DFT results

bilayer of MoSiGeN4 (N-Si-N-Mo-N-Ge-N from the bottom) on MoSi2N4 in AbBcBbA CaAbAaC stacking, stacking listed bottom to top, anions in uppercase, layers strained to a common in-plane lattice constant / r2SCAN+rVV10 (remark: not checked against measurements) / E_rel vs. AbBcBbA BcCaCcB stacking: 0.01 meV per unit cell / d_int (distance between the layers' facing atomic planes): 2.991 Å / electrostatic potential jump from the vacuum below to the vacuum above: -724.8 mV / wavenumber of the rigid-layer shear mode: 18.1 cm⁻¹ / interlayer breathing frequency ωLB in the rigid-layer model: 32.5 cm⁻¹ / transferred electron density Δn (bottom layer → top layer): 2.91 ×10¹² cm⁻²
bilayer of MoSiGeN4 (N-Ge-N-Mo-N-Si-N from the bottom) on MoSiGeN4 (N-Si-N-Mo-N-Ge-N from the bottom) in AbBcBbA AbBcBbA stacking, stacking sequence read from the bottom up, capital letters denote anions / r2SCAN+rVV10 (remark: not checked against measurements) / E_rel vs. AbBcBbA BcCaCcB stacking: 73.90 meV per unit cell / d_int (distance between the layers' facing atomic planes): 3.387 Å